Simulation summary

Q: What does r²SCANh give for FeTiO3 in Cc?
A: The magnetic moment is 0.0 Bohr magnetons per atom.

Q: What does GGA-PBEsol give for tetragonal Ba2 N1 Sn1 Sr1 in P4/mmm, tetragonal?
A: The crystallographic density D<sub>x</sub> is 5.34 g/cc and the density of states at the Fermi energy is 1.18 per eV per atom.

Task: estimate the r²SCAN+rVV10 result for tetragonal As1 Cd1 in P4<sub>2</sub>/mnm, tetragonal.
Answer: bulk modulus B<sub>0</sub> 56 GPa

Q: What does r²SCAN give for CsPaS3 in Pm-3m?
A: The ε<sub>∞</sub> (r2SCAN) is 7.38.

Q: What does rev-vdW-DF2 give for HgCl in I4/mmm?
A: The crystallographic density D<sub>x</sub> is 7.04 g/cc and the decomposition energy ΔE<sub>d</sub> (compound minus competing phases) is -79 meV atom⁻¹.
Experiment gives HgCl (I4/mmm) a density of 7.19 g/cm³ (tetragonal, 298 K, X-ray density).

Task: estimate the r²SCAN result for tetragonal Au1 Ce1 N1 S1 in P4/nmm, tetragonal (no spin).
Answer: theoretical smallest valence-to-conduction band separation at the same k-point 0.47 eV

Task: estimate the r²SCAN+rVV10 result for CsAu2N in Fd-3m.
Answer: crystallographic density D<sub>x</sub> 8.77 g/cc, decomposition energy ΔE<sub>d</sub> (compound minus competing phases) 210 meV atom⁻¹ and energy of cohesion 3.33 eV atom⁻¹

Q: What does DD-RSH-CAM with spin-orbit coupling give for CsCl-type cesium auride?
A: The theoretical energy gap is 1.2 eV.
When CsAu (Pm-3m) is measured, the optical gap is 2.6 eV (CsCl type, 298 K).

Q: What does HSE give for beta-BBO (BBO)?
A: The theoretical smallest valence-to-conduction band separation at the same k-point is 6.60 eV, the crystallographic density D<sub>x</sub> is 3.77 g/cc and the decomposition energy ΔE<sub>d</sub> (compound minus competing phases) is -15 meV atom⁻¹.
Experimentally, it has a density of 3.849 g/cm³ (β).

Task: estimate the r²SCAN result for tetragonal Cu3 Ga1 O8 Sr4 in I4/mmm, tetragonal.
Answer: E<sub>form</sub> -2.1 eV atom⁻¹

Task: estimate the r²SCAN+rVV10 result for Ru2SbS3 in C2/m.
Answer: crystallographic density D<sub>x</sub> 6.81 g/cc, decomposition energy ΔE<sub>d</sub> (compound minus competing phases) 85 meV atom⁻¹ and energy of cohesion 4.80 eV atom⁻¹

Q: What does r²SCAN give for tetragonal C5 Ni2 Sc2 W1 in I4/mmm, tetragonal?
A: The E<sub>form</sub> is -0.3 eV atom⁻¹.

Task: estimate the r²SCAN+rVV10 result for trigonal Cl1 Cs1 La1 Te2 in P-3m1, trigonal.
Answer: magnetic moment 0.0 Bohr magnetons per atom

Task: estimate the r²SCAN result for triclinic F12 Lu1 Mn1 Na1 Sc2 in P1, triclinic (remark: the magnetic order is undecided).
Answer: site magnetic moment (max.) 4.37 μ_B, spontaneous magnetization 0.30 T and min(E<sub>non</sub>-FM) − E<sub>FM</sub> 0.0 meV per magnetic atom

Task: estimate the r²SCAN result for Np2MoO7 in Cmcm.
Answer: E<sub>form</sub> -3.0 eV atom⁻¹

Task: estimate the r²SCAN result for orthorhombic Ca1 Cu1 Si1 in Imm2, orthorhombic.
Answer: crystallographic density D<sub>x</sub> 4.00 g/cc, decomposition energy ΔE<sub>d</sub> (compound minus competing phases) 10 meV atom⁻¹, energy of cohesion 3.97 eV atom⁻¹ and density of states at the Fermi energy 0.31 per eV per atom